Computed values

Ba2 Co1 Fe1 Mn2 P4 [C222, no. 21]
functional: r2SCAN+SOC
calculated band-gap energy: 0.00 eV

AlTlSb2 [I-42d]
functional: HSE06 hybrid DFT
average volume per atom: 32.8 Å³/atom